Computed values

O substituting for As (O_As) in gallium(III) arsenide (GaAs) (charge +1) was studied in DFT-PBEsol, where its distance from O to Ga (the 3 nearest Ga) equals 2.03 Å, its stretching force constant between O and Ga (the 3 nearest Ga) equals 3.9 eV/Å², its distance from O to Ga (the 4th nearest Ga) equals 3.40 Å and its stretching force constant between O and Ga (the 4th nearest Ga) equals -0.6 eV/Å².